Simulation summary

With r2SCAN on r2SCAN+rVV10 geometries, we obtain for an O atom (in C2H6GaO3; bonded to 2 O) of the adsorbed product of the step O-GaMe2* + O3 → O-GaMe(CH2-OOOH)* (earlier: GaMe3 binds at O-H and loses Me as CH4) on α-cristobalite SiO₂(101) surface with 4.9 single silanol groups per nm² (θ = 0.61 nm⁻²) (remark: the product may have lower forms; less sure, as electrons probably drifted into a level that the hole pulls down) a Bader charge of O with the core hole (hole charge included) of 0.01 e and a gain in QTAIM electron population of the adsorbate due to the core hole (exaggerates the charge transfer) of 0.14.
Calculations on a surface O atom (bonded to 2 Hf, and to Al of the adsorbate; level with the adsorbate-free surface's top heavy atom) beside intact adsorbed AlEt3 on bare monoclinic HfO2(-111) (coverage 0.76 per nm²) with r2SCAN on r2SCAN+rVV10 geometries yield a ground-state QTAIM charge of O of -1.42 e and a Bader charge of O with the core hole (hole charge included) of -0.85 e.
Calculations on a surface O atom (bonded to H and 2 Al, and to Zr of the adsorbate; donating 2 H bonds to O; level with the adsorbate-free surface's top heavy atom; one of 3 alike) beside intact adsorbed ZrBr4 on hydroxylated α-Al₂O₃(0001) surface with 15.3 bridging OH groups per nm² (θ = 0.73 nm⁻²) with r2SCAN on r2SCAN+rVV10 geometries yield a ground-state QTAIM charge of O of -1.48 e, a Bader charge of O with the core hole (hole charge included) of -0.94 e and a range (max − min) of O 1s shifts over like atoms in the initial-state approximation of 0.23 eV.
With r2SCAN on r2SCAN+rVV10 geometries, we obtain for a surface O atom (bonded to Ga, and to Mo of the adsorbate; 0.3 Å above the adsorbate-free surface's top heavy atom) beside reacted MoO2Cl2 (split into ClMoO2 (on Ga and O) and Cl (on Zn)) on bare a-InGaZnO₄ (θ = 0.86 nm⁻²) (remark: one small patch, and a learned potential made the glass; other products may be lower; less sure, as electrons probably drifted into a level that the hole pulls down) a Bader charge of O with the core hole (hole charge included) of -0.65 e.